gas-phase reaction B(CH3)3 + CH3SH → B(CH3)2(SCH3) + CH4 by ωB97X-D3(BJ) -> new B–S bond length in the first product 1.79 Å, Mayer bond order of the new B-S bond in the first product 1.38, Hirshfeld partial charge on the B atom of the first product 0.13 e, interatomic distance R(H-C) of the newly created bond in the second product 1.10 Å, H-C Mayer BO (bond formed, product 2) 1.00